DFT results

crystal; symmetry; functional; result
cubic Cl15CoZr6; Im-3m; r2SCAN meta-GGA; "rate of change of the band gap with pressure -41.3 meV/GPa; computed dE_g/d ln V 1.36 eV; computed volume deformation potential of the minimum direct band gap 1.36 eV; modulus of hydrostatic compression 33.0 GPa"
Pd8AgSb2; Immm; r2SCAN meta-GGA; ΔHf -0.32 eV atom⁻¹
orthorhombic Ga3ScZr; Cmcm; r2SCAN meta-GGA; "abs. cross section per particle volume (small sphere in water, 400–700 nm) 13 μm²/μm³; abs. cross section per particle volume (small sphere in water, 700–1350 nm) 5.6 μm²/μm³"
monoclinic Ba2Cu5S6Y; C2/m; r2SCAN meta-GGA; electron effective mass m* 0.74 m_e
orthorhombic C3H2F3N; P2_12_12_1; r2SCAN+rVV10; "fluorine 2p occupation number per atom 5.3; centre of gravity of the occupied F 2p states with respect to the top of the valence band -4.25 eV"
MgZrPt4Zn2; P4/mmm; r2SCAN meta-GGA; "real part of the dielectric constant at a wavelength of 633 nm -1.7; optical dielectric constant (imaginary part, 633 nm) 17"
Mg3Co2Al7; C2/c; r2SCAN meta-GGA; "distance between the nearest cobalt and aluminum atoms 2.35 Å; distance between the nearest magnesium and cobalt atoms 2.59 Å"
monoclinic C4H14Br2N2NiO6; P2_1/c; r2SCAN+U+rVV10; "DOS effective mass m*_DOS (holes) 4.0 m_e; valence-band effective DOS at 300 K 2e+20 cm⁻³; ΔE to next VB (same spin) 0.02 eV; energy separation between the spin-up and spin-down valence-band maxima 0.24 eV"
triclinic C26H36N2O4; P-1; HSE06 hybrid DFT; computed band-gap energy 3.49 eV
VF2; P42/mnm; r2SCAN+U; "average volume of vanadium atoms by Bader partitioning 10.5 Å3; average volume of fluorine atoms by Bader partitioning 13.5 Å3"
monoclinic Cl8H2NaSb; C2/m; r2SCAN+rVV10 shifted to the HSE06 gap; "zero-frequency electronic refractive index 1.74; electronic contribution to the dielectric constant 3.02; n at 589 nm 1.77; long-wavelength birefringence 0.050; optical anisotropy Δn (589 nm) 0.050; Abbe number Vd 26"
Nb5Pd4P4; I4/m; r2SCAN meta-GGA; "electric field gradient Vzz at P 1.35 ×10²¹ V/m²; asymmetry parameter of the electric field gradient at P 0.78"
monoclinic La2ScTe4Y; P2/m; HSE06 hybrid DFT; computed band-gap energy 0.00 eV
MnRhPtIn; I-4m2; r2SCAN meta-GGA; "electric field gradient Vzz at In -1.94 ×10²¹ V/m²; asymmetry parameter of the electric field gradient at In 0.00; unsigned quadrupole coupling constant (QCC) of In 36.3 MHz; position of the highest-frequency peak in the indium NQR spectrum 6.05 MHz"
CaRh2GeP; I4mm; r2SCAN meta-GGA; ΔHf -0.99 eV atom⁻¹
Ti4O3F9; C2; r2SCAN+U; density 3.13 g/cm³